r²SCAN+rVV10 run on hydroxylated wurtzite ZnO(0001), with 5.6 bridging OH per nm², surface O atom (bonded to H and 2 Zn; donating an H bond to O; 0.2 Å above the adsorbate-free surface's top heavy atom) beside the adsorbed product of the step O-ZnEt* + H2O2 → O-Zn(OEt)* + H2O (earlier: ZnEt2 binds at O-H and loses Et as C2H6), coverage 0.92 per nm² (remark: the slab has an unscreened polarization field; the product may have lower forms) finished: bond distance R(O–H) = 0.99 Å, bond distance R(O–Zn) = 2.01 Å, H···O distance as donor D in D–H···O = 1.87 Å
r²SCAN+rVV10 run on (101)-oriented α-cristobalite SiO2 with a single-silanol surface concentration of 4.9 × 10¹⁴ cm⁻², O atom (in a molecule with no bond to the surface; bonded to H and Si; accepting 2 H bonds from O, donating an H bond to O) of intact adsorbed SiMe3(OH), coverage 0.61 per nm² finished: bond distance R(O–H) = 0.98 Å, bond distance R(O–Si) = 1.69 Å, shortest d(H···A) of the accepted O–H···A hydrogen bonds = 1.77 Å, H···O distance as donor D in D–H···O = 1.80 Å, vertical position with respect to the top non-H surface atom prior to adsorption = 1.0 Å
r²SCAN+rVV10 run on pristine bixbyite-type In2O3(111), O atom (bonded to H and C, and to In of the surface; donating an H bond to O) of intact adsorbed iPrOH, coverage 0.56 per nm² finished: bond distance R(O–H) = 1.00 Å, bond distance R(O–C) = 1.45 Å, length of the O-In bond to the substrate = 2.39 Å, H···O distance as donor D in D–H···O = 1.77 Å, vertical position with respect to the top non-H surface atom prior to adsorption = 0.9 Å
r²SCAN+rVV10 run on adsorbate-free β-Ga2O3(010), surface O atom (bonded to H and 2 Ga; 0.1 Å below the adsorbate-free surface's top heavy atom) beside reacted AsH3 (split into AsH2 (on Ga) and H (on O)), coverage 0.73 per nm² (remark: the surface is metastable, as it has a lower form; other products may be lower) finished: bond distance R(O–H) = 0.96 Å, minimum O–Ga bond length = 1.83 Å, longest O-Ga bond distance = 2.05 Å
r²SCAN+rVV10 run on hydroxyl-covered hexagonal La2O3(0001) bearing 10.0 OH groups per square nanometer, O atom (bonded to H and C, and to La of the surface; accepting 2 H bonds from O, donating an H bond to O) of intact adsorbed iPrOH, coverage 0.83 per nm² (remark: one of several forms of this termination; the surface is metastable, as it has a lower form) finished: bond distance R(O–H) = 1.06 Å, bond distance R(O–C) = 1.42 Å, length of the O-La bond to the substrate = 2.74 Å, shortest d(H···A) of the accepted O–H···A hydrogen bonds = 2.07 Å, H···O distance as donor D in D–H···O = 1.42 Å, vertical position with respect to the top non-H surface atom prior to adsorption = 1.0 Å
r²SCAN+rVV10 run on hydroxylated m-HfO2(-111) slab with 2.3 singly coordinated and 2.3 bridge-bonded OH groups per nm² of surface, surface O atom (bonded to H and Hf, and to Ir of the adsorbate; 0.1 Å above the adsorbate-free surface's top heavy atom) beside the adsorbed product of the step O-H* + Ir(acac)3 → O-Ir(acac)2* + Hacac, coverage 0.76 per nm² (remark: the product may have lower forms) finished: bond distance R(O–H) = 0.97 Å, bond distance R(O–Hf) = 2.14 Å, r(O_surf–Ir_ads) = 2.09 Å